ilmenite-type magnesium metagermanate (R$\bar{3}$), Ti substitutional on Ge ($\mathrm{Ti_{Ge}}$), 1 in 8
functional: DFT (r2SCAN)
lattice constant a: 4.961 Å
lattice constant c: 13.74 Å
mean distance from the doped site to its 6 nearest neighbours: 1.967 Å
change in volume per atom: 0.724 %

MnCuGa(11$\bar{2}$0) surface (P$\bar{6}$m2), 8.1 Å film
functional: hybrid DFT (HSE06)
density of states within about 0.2 eV of the Fermi level: 0.306 states/eV per atom
spin polarisation near the Fermi level: -28.32 %
largest spin moment on one atom: 4.194 μB

Zr$_{2}$RuGa$_{3}$ (P6$_{3}$/mmc), neutral vacancy on the Zr sublattice ($\mathrm{V_{Zr}}$), 36-atom cell
functional: r²SCAN+SOC
density of states within about 0.4 eV of the Fermi level: 0.554 states/eV per atom

Hf$_{5}$Ru$_{4}$In(110) surface (P4/mmm), 4.5 Å film
functional: DFT (PBEsol)
work function: 4.2 eV

Ga$_{5}$Al$_{2}$Sb$_{7}$ (I$\bar{4}$m2)
functional: SevenNet-0 (machine-learned potential)
bulk modulus: 43 GPa

BiAlF$_{6}$ (R$\bar{3}$), Hf substitutional on Bi ($\mathrm{Hf_{Bi}}$), 1 in 4
functional: hybrid DFT (HSE06)
remark: doubtful: it includes the strain energy of another functional's geometry
substitution energy: -4.0 eV

CoSe$_{2}$ (cobalt diselenide) (Fd$\bar{3}$m)
functional: DFT (PBEsol)
formation energy: -0.3 eV/atom
observed: CoSe2 (phase not stated): formation enthalpy = -105.5 kJ/mol, or -0.36448 eV/atom (298 K)

Sc$_{10}$In$_{3}$Te$_{3}$ (P$\bar{6}$2m), neutral vacancy on the Sc sublattice ($\mathrm{V_{Sc}}$) (next to 3 In, 10 Sc and 2 Te), 32-atom cell, from the pure elements
functional: r²SCAN+rVV10
formation energy: 2.6 eV

BaFe2H6 (P6/mmm)
functional: DFT (PBEsol)
formation energy: -0.3 eV/atom

Y3RhGa3Sn2 (P-62m), (10-10) surface, 6.2 Å film
functional: DFT (r2SCAN)
surface energy: 0.9 J/m2

YRh2Zn2 (P4/mbm), (100) surface, 14.4 Å film
functional: rev-vdW-DF2
density of states within about 0.2 eV of the Fermi level: 0.420 states/eV per atom

4H-zinc sulfide, Nb substitutional on Zn ($\mathrm{Nb_{Zn}}$) (site 2 of 2), 1 in 16
functional: DFT (PBEsol)
net spin moment of the cell: 2.938 μB
largest spin moment on one atom: 1.486 μB

CsInBr$_{3}$(010) surface (P$\bar{1}$), 22.5 Å film
functional: HISS
ionization potential: 6.7 eV

ZrWMo$_{2}$S$_{8}$ (P$\bar{6}$m2), Re substitutional on Mo ($\mathrm{Re_{Mo}}$), 1 in 6
functional: vdW-DF-cx
remark: doubtful: it includes the strain energy of another functional's geometry
substitution energy: 1.7 eV

Hf6C3N2O (P-1), neutral N-on-C antisite (site 1 of 2), 36-atom cell
functional: hybrid DFT (HSE06)
density of states within about 0.4 eV of the Fermi level: 0.199 states/eV per atom

WNi$_{4}$ (C2/m), Pt substitutional on Ni ($\mathrm{Pt_{Ni}}$), 1 in 24
functional: DFT (PBEsol)
density of states within about 0.4 eV of the Fermi level: 1.006 states/eV per atom

Ti3Co2Cu (P4/mmm), (110) surface, 8.3 Å film
functional: optB86b-vdW
density of states within about 0.2 eV of the Fermi level: 1.137 states/eV per atom
largest spin moment on one atom: 0.000 μB

TlCdAsBr$_{6}$(11$\bar{2}$0) surface (P312), 13.9 Å film
functional: HISS+SOC
theoretical smallest direct gap: 3.922 eV

In$_{2}$Ga$_{2}$SSe$_{3}$ (P3m1)
functional: SevenNet-0+D3(BJ) (machine-learned potential)
bulk modulus: 33 GPa

Sr$_{4}$Mg$_{3}$ (Cmmm), Zn substitutional on Mg ($\mathrm{Zn_{Mg}}$), 1 in 12
functional: DFT (r2SCAN)
lattice constant a: 6.649 Å
lattice constant b: 11.64 Å
lattice constant c: 7.126 Å
mean distance from the doped site to its 12 nearest neighbours: 3.670 Å
change in volume per atom: -1.435 %

NbMoSe$_{3}$Te (Pmn2$_{1}$)
functional: r²SCAN+D3(BJ)
lattice constant a: 3.437 Å
lattice constant b: 5.952 Å
lattice constant c: 13.19 Å
density: 6.810 g/cm³
mean distance to the nearest neighbour: 2.586 Å
mean spacing of the layers: 6.597 Å

HfZrCGe (P-6m2), neutral C vacancy, 32-atom cell
functional: DFT (PBEsol)
density of states within about 0.4 eV of the Fermi level: 0.425 states/eV per atom

Y$_{2}$Ni$_{2}$O$_{7}$ (Fd$\bar{3}$m), P substitutional on O ($\mathrm{P_{O}}$) (next to 2 Ni), 1 in 28
functional: r²SCAN+rVV10
substitution energy: 1.2 eV

ZrTi$_{2}$Te$_{4}$ (C2/m)
functional: DFT (r2SCAN)
volume: 26 Å³/atom

PbB$_{2}$Se$_{4}$ (I422)
functional: TASK
theoretical band gap: 2.8 eV

akimotoite (magnesium metasilicate) (R$\bar{3}$), Re substitutional on Si ($\mathrm{Re_{Si}}$), 1 in 8
functional: HLE16
theoretical widest gap near the Fermi level: 2.501 eV
theoretical gap between filled and empty levels: 2.501 eV
observed: undoped MgSiO3 (enstatite, Pbca): band gap = 8.8 eV (300 K, normal-incidence specular reflectance)

Co3Ni5Cu2 (P3m1), Al substituting for Ni (site 5 of 5), 20% Al
functional: DFT (r2SCAN)
density of states within about 0.4 eV of the Fermi level: 0.844 states/eV per atom
spin polarisation near the Fermi level: -64.03 %
largest spin moment on one atom: 2.022 μB

Mg4Zn3 (R-3), neutral Mg vacancy (next to 2 Mg and 6 Zn), 28-atom cell, Zn-rich
functional: DFT (r2SCAN)
formation energy: 0.1 eV

MgCe$_{2}$Cu$_{2}$ (P4/mbm), Ag substitutional on Mg ($\mathrm{Ag_{Mg}}$), 1 in 6
functional: MGGAC
density of states within about 0.4 eV of the Fermi level: 1.020 states/eV per atom
spin polarisation near the Fermi level: 28.70 %

Heusler LiNi2Ge (Fm-3m), Cu substituting for Ni, 1 in 16
functional: r²SCAN-L
density of states within about 0.4 eV of the Fermi level: 0.572 states/eV per atom

Sb$_{2}$S$_{2}$Te (R3m), ultrathin sheet, 1 layer
functional: DFT (r2SCAN)
remark: doubtful: it includes the strain energy of another functional's geometry
formation energy: -0.2 eV/atom

Mo$_{6}$PtAl (P$\bar{4}$m2), neutral vacancy on the Pt sublattice ($\mathrm{V_{Pt}}$), 32-atom cell
functional: hybrid DFT (HSE06)
density of states within about 0.4 eV of the Fermi level: 0.559 states/eV per atom